{"compound": "SrNb₈O₁₄", "space_group": "Pbam, #55", "method": "HSE06+SOC", "intrinsic carrier density at 600 K [per cm³]": 6.7e+16, "intrinsic carrier density at 900 K [per cm³]": 2.2e+18}
{"compound": "AgSnSeF", "space_group": "P4/nmm, #129", "method": "r²SCAN+SOC", "remark": "The undoped crystal's own electrons and holes change the coefficient by 10 μV/K or more up to 10¹⁸ per cm³ at 900 K, and the second set's often at heavier doping and lower temperature too. Those values hang on the gap, and on giving electrons and holes the same relaxation time. r2SCAN usually makes a gap too narrow. HSE06 gives these bands a gap of 1.60 eV", "intrinsic carrier density at 600 K [per cm³]": 2.1e+15, "intrinsic carrier density at 900 K [per cm³]": 2e+17}
{"compound": "Ba₉Ge₄O", "space_group": "I4/m, #87", "method": "HSE06+SOC", "intrinsic carrier density at 300 K [per cm³]": 5.7e+15, "intrinsic carrier density at 600 K [per cm³]": 1.3e+18, "intrinsic carrier density at 900 K [per cm³]": 1.3e+19}
{"compound": "PrPdP", "space_group": "P6₃/mmc, #194", "method": "r²SCAN+SOC", "remark": "The undoped crystal's own electrons and holes change the coefficient by 10 μV/K or more up to 10²¹ per cm³ at 300 K, up to 10²¹ at 600 K and up to 10²¹ at 900 K, and the second set's often at heavier doping and lower temperature too. Those values, of which some even have their sign reversed, hang on the overlap, and on giving electrons and holes the same relaxation time. r2SCAN can close a real gap. In the DFT code and without spin-orbit coupling, HSE06 gives these bands no gap", "intrinsic carrier density at 300 K [per cm³]": 1.4e+21, "intrinsic carrier density at 600 K [per cm³]": 1.4e+21, "intrinsic carrier density at 900 K [per cm³]": 1.6e+21}
{"compound": "K2NaInAs2", "space_group": "Ibam", "method": "r²SCAN+SOC", "remark": "The undoped crystal's own electrons and holes change the coefficient by 10 μV/K or more up to 10¹⁸ per cm³ at 900 K, and the second set's often at heavier doping and lower temperature too. Those values hang on the gap, and on giving electrons and holes the same relaxation time. r2SCAN usually makes a gap too narrow. HSE06 gives these bands a gap of 1.37 eV", "intrinsic carrier density at 900 K [per cm³]": 4e+16}
{"compound": "wurtz-stannite AgCd₂GaSe₄", "method": "r²SCAN+SOC", "remark": "The undoped crystal's own electrons and holes change the coefficient by 10 μV/K or more up to 10¹⁸ per cm³ at 900 K, and the second set's often at heavier doping and lower temperature too. Those values hang on the gap, and on giving electrons and holes the same relaxation time. r2SCAN usually makes a gap too narrow. HSE06 gives these bands a gap of 1.46 eV", "intrinsic carrier density at 600 K [per cm³]": 1.3e+15, "intrinsic carrier density at 900 K [per cm³]": 6.4e+16}
{"compound": "RuSbAs", "space_group": "Pmn21", "method": "r²SCAN+SOC", "remark": "The undoped crystal's own electrons and holes change the coefficient by 10 μV/K or more up to 10¹⁹ per cm³ at 600 K and up to 10²⁰ at 900 K, and the second set's often at heavier doping and lower temperature too. Those values hang on the gap, and on giving electrons and holes the same relaxation time. r2SCAN usually makes a gap too narrow. HSE06 gives these bands a gap of 0.72 eV", "intrinsic carrier density at 300 K [per cm³]": 2.5e+16, "intrinsic carrier density at 600 K [per cm³]": 3.9e+18, "intrinsic carrier density at 900 K [per cm³]": 3.1e+19}
{"compound": "BaAg₂O₄", "space_group": "I4₁/a, #88", "method": "r²SCAN+SOC", "remark": "The undoped crystal's own electrons and holes change the coefficient by 10 μV/K or more up to 10¹⁹ per cm³ at 900 K, and the second set's often at heavier doping and lower temperature too. Those values hang on the gap, and on giving electrons and holes the same relaxation time. r2SCAN usually makes a gap too narrow. HSE06 gives these bands a gap of 2.45 eV; The holes are so heavy that they may hop rather than move in bands, which the calculation assumes", "intrinsic carrier density at 600 K [per cm³]": 1e+16, "intrinsic carrier density at 900 K [per cm³]": 1.1e+18}
{"compound": "Cu₂HgIn₂S₅", "space_group": "Cm, #8", "method": "HSE06+SOC", "intrinsic carrier density at 600 K [per cm³]": 1.4e+16, "intrinsic carrier density at 900 K [per cm³]": 3.1e+17}
{"compound": "Bi₂Sn₃Se₆", "space_group": "R3̄m, #166", "method": "HSE06+SOC", "intrinsic carrier density at 300 K [per cm³]": 2.4e+18, "intrinsic carrier density at 600 K [per cm³]": 1.9e+19, "intrinsic carrier density at 900 K [per cm³]": 5e+19}
{"compound": "Cu₂ZnSiTe₃S", "space_group": "Cm, #8", "method": "r²SCAN+SOC", "remark": "The undoped crystal's own electrons and holes change the coefficient by 10 μV/K or more up to 10¹⁸ per cm³ at 600 K and up to 10¹⁹ at 900 K, and the second set's often at heavier doping and lower temperature too. Those values, of which some even have their sign reversed, hang on the gap, and on giving electrons and holes the same relaxation time. r2SCAN usually makes a gap too narrow. HSE06 gives these bands a gap of 1.02 eV", "intrinsic carrier density at 300 K [per cm³]": 4.3e+14, "intrinsic carrier density at 600 K [per cm³]": 1.8e+17, "intrinsic carrier density at 900 K [per cm³]": 2.1e+18}
{"compound": "CsAuCl4", "space_group": "C2/c", "method": "r²SCAN+SOC", "intrinsic carrier density at 900 K [per cm³]": 5.7e+15}
{"compound": "BaB₆", "space_group": "Pm3̄m, #221", "method": "r²SCAN+SOC", "remark": "The undoped crystal's own electrons and holes change the coefficient by 10 μV/K or more up to 10¹⁹ per cm³ at 300 K, up to 10²⁰ at 600 K and up to 10²⁰ at 900 K, and the second set's often at heavier doping and lower temperature too. Those values, of which some even have their sign reversed, hang on the gap, and on giving electrons and holes the same relaxation time. r2SCAN usually makes a gap too narrow. HSE06 gives these bands a gap of 0.40 eV", "intrinsic carrier density at 300 K [per cm³]": 8.4e+18, "intrinsic carrier density at 600 K [per cm³]": 3.2e+19, "intrinsic carrier density at 900 K [per cm³]": 7e+19}
{"compound": "antiperovskite Ca3SnO", "space_group": "Pm-3m", "method": "r²SCAN+SOC", "remark": "The undoped crystal's own electrons and holes change the coefficient by 10 μV/K or more up to 10¹⁸ per cm³ at 300 K, up to 10¹⁹ at 600 K and up to 10¹⁹ at 900 K, and the second set's often at heavier doping and lower temperature too. Those values hang on the gap, and on giving electrons and holes the same relaxation time. r2SCAN usually makes a gap too narrow. HSE06 gives these bands a gap of 0.23 eV", "intrinsic carrier density at 300 K [per cm³]": 8.3e+17, "intrinsic carrier density at 600 K [per cm³]": 4.7e+18, "intrinsic carrier density at 900 K [per cm³]": 1.3e+19}
{"compound": "sulvanite (Cu₃VS₄)", "method": "r²SCAN+SOC", "remark": "The undoped crystal's own electrons and holes change the coefficient by 10 μV/K or more up to 10¹⁸ per cm³ at 900 K, and the second set's often at heavier doping and lower temperature too. Those values hang on the gap, and on giving electrons and holes the same relaxation time. r2SCAN usually makes a gap too narrow. HSE06 gives these bands a gap of 2.01 eV", "intrinsic carrier density at 600 K [per cm³]": 4.9e+15, "intrinsic carrier density at 900 K [per cm³]": 4.7e+17}
{"compound": "Sb₂TeSe₂", "space_group": "R3m, #160", "method": "HSE06+SOC", "intrinsic carrier density at 300 K [per cm³]": 8.4e+15, "intrinsic carrier density at 600 K [per cm³]": 6.1e+17, "intrinsic carrier density at 900 K [per cm³]": 4.3e+18}
{"compound": "Au₂O₃", "space_group": "Fdd2, #43", "method": "r²SCAN+SOC", "remark": "The undoped crystal's own electrons and holes change the coefficient by 10 μV/K or more up to 10¹⁸ per cm³ at 900 K, and the second set's often at heavier doping and lower temperature too. Those values hang on the gap, and on giving electrons and holes the same relaxation time. r2SCAN usually makes a gap too narrow. HSE06 gives these bands a gap of 2.47 eV", "intrinsic carrier density at 900 K [per cm³]": 2.6e+17}
{"compound": "RbAu(SeO₄)₂", "space_group": "C2/m, #12", "method": "r²SCAN+SOC", "remark": "The holes are so heavy that they may hop rather than move in bands, which the calculation assumes", "intrinsic carrier density at 900 K [per cm³]": 7.7e+15}
{"compound": "Ba2GeAs2", "space_group": "P21/c", "method": "r²SCAN+SOC", "remark": "The undoped crystal's own electrons and holes change the coefficient by 10 μV/K or more up to 10¹⁸ per cm³ at 600 K and up to 10¹⁹ at 900 K, and the second set's often at heavier doping and lower temperature too. Those values, of which some even have their sign reversed, hang on the gap, and on giving electrons and holes the same relaxation time. r2SCAN usually makes a gap too narrow. HSE06 gives these bands a gap of 0.91 eV", "intrinsic carrier density at 600 K [per cm³]": 1.7e+17, "intrinsic carrier density at 900 K [per cm³]": 3.1e+18}
{"compound": "YBi₂O₄F", "space_group": "P4/mmm, #123", "method": "r²SCAN+SOC", "intrinsic carrier density at 900 K [per cm³]": 5.8e+15}
{"compound": "Y₂S₃", "space_group": "Pnma, #62", "method": "r²SCAN+SOC", "remark": "The undoped crystal's own electrons and holes change the coefficient by 10 μV/K or more up to 10¹⁸ per cm³ at 900 K, and the second set's often at heavier doping and lower temperature too. Those values hang on the gap, and on giving electrons and holes the same relaxation time. r2SCAN usually makes a gap too narrow. HSE06 gives these bands a gap of 1.44 eV", "intrinsic carrier density at 600 K [per cm³]": 3.3e+15, "intrinsic carrier density at 900 K [per cm³]": 1.7e+17}
{"compound": "Rb3Au3Sb2", "space_group": "R-3m", "method": "r²SCAN+SOC", "remark": "The undoped crystal's own electrons and holes change the coefficient by 10 μV/K or more up to 10¹⁸ per cm³ at 900 K, and the second set's often at heavier doping and lower temperature too. Those values hang on the gap, and on giving electrons and holes the same relaxation time. r2SCAN usually makes a gap too narrow. HSE06 gives these bands a gap of 1.46 eV", "intrinsic carrier density at 900 K [per cm³]": 7.1e+16}
{"compound": "MoSeS", "space_group": "P3̄m1, #164", "method": "HSE06+SOC", "intrinsic carrier density at 600 K [per cm³]": 6.8e+14, "intrinsic carrier density at 900 K [per cm³]": 7.8e+16}
{"compound": "TaNiTe₅", "space_group": "Cmcm, #63", "method": "HSE06+SOC", "intrinsic carrier density at 300 K [per cm³]": 2.9e+21, "intrinsic carrier density at 600 K [per cm³]": 2.9e+21, "intrinsic carrier density at 900 K [per cm³]": 3e+21}
{"compound": "RuAsP", "space_group": "Pmn2₁, #31", "method": "HSE06+SOC", "intrinsic carrier density at 600 K [per cm³]": 4.8e+15, "intrinsic carrier density at 900 K [per cm³]": 2.7e+17}
{"compound": "SrAgSeF", "space_group": "P4/nmm, #129", "method": "r²SCAN+SOC", "intrinsic carrier density at 900 K [per cm³]": 7.3e+15}
{"compound": "anti-Ruddlesden–Popper Ca4As2O", "space_group": "I4/mmm", "method": "r²SCAN+SOC", "intrinsic carrier density at 900 K [per cm³]": 4.3e+15}
{"compound": "NaAlGe", "space_group": "P4/nmm, #129", "method": "HSE06+SOC", "intrinsic carrier density at 300 K [per cm³]": 1.4e+20, "intrinsic carrier density at 600 K [per cm³]": 1.8e+20, "intrinsic carrier density at 900 K [per cm³]": 2.3e+20}
{"compound": "Ag₃TaTe₄", "space_group": "P4̄3m, #215", "method": "r²SCAN+SOC", "intrinsic carrier density at 900 K [per cm³]": 6.2e+16}
{"compound": "Rb2TeSe2", "space_group": "Cmc21", "method": "HSE06+SOC", "intrinsic carrier density at 900 K [per cm³]": 3e+16}
{"compound": "InGaO₂", "space_group": "R3̄m, #166", "method": "HSE06+SOC", "intrinsic carrier density at 300 K [per cm³]": 4.3e+18, "intrinsic carrier density at 600 K [per cm³]": 1.6e+19, "intrinsic carrier density at 900 K [per cm³]": 3.4e+19}
{"compound": "CuGaTeSe", "space_group": "R3m, #160", "method": "r²SCAN+SOC", "remark": "The undoped crystal's own electrons and holes change the coefficient by 10 μV/K or more up to 10²⁰ per cm³ at 300 K, up to 10²¹ at 600 K and up to 10²¹ at 900 K, and the second set's often at heavier doping and lower temperature too. Those values, of which some even have their sign reversed, hang on the overlap, and on giving electrons and holes the same relaxation time. r2SCAN can close a real gap. HSE06 gives these bands no gap", "intrinsic carrier density at 300 K [per cm³]": 2.7e+20, "intrinsic carrier density at 600 K [per cm³]": 3.9e+20, "intrinsic carrier density at 900 K [per cm³]": 5.3e+20}